{"formula": "MgSiSb2O8", "sg": "Amm2", "xc": "TPSS", "electron band mass [m_0]": 0.31}